DFT results

La3Au4Sn2 intermetallic (space group C2/m, no. 12), (010) slab, film 9.4 angstroms in thickness
functional: r2SCAN+SOC
theoretical VBM–CBM gap: 0.0 eV

NpAs2 (space group P4/nmm)
functional: HSE12s
theoretical VBM–CBM gap: 0.0 eV

Hf4ZrS4Se6 (space group Cm, no. 8)
functional: mTASK
theoretical VBM–CBM gap: 1.5 eV

VNi5 (space group Cmmm), (100) surface, 7.0 Å film
functional: hybrid DFT (HSE06)
theoretical VBM–CBM gap: 0.0 eV

CrAl4 intermetallic (space group I4/m, no. 87), (110) slab, film 9.1 angstroms in thickness
functional: hybrid DFT (HSE06)
theoretical VBM–CBM gap: 0.0 eV

B4Si4Ge4AsP3 (space group P-4, no. 81)
functional: hybrid DFT (HSE06)
theoretical VBM–CBM gap: 0.7 eV

CuHgSI(010) surface (space group Pna21, no. 33), film 12.5 angstroms in thickness
functional: HISS
theoretical VBM–CBM gap: 2.5 eV

ZrNbGa (space group P4/nmm), (100) surface, 7.6 Å film
functional: hybrid DFT (HSE06)
theoretical VBM–CBM gap: 0.0 eV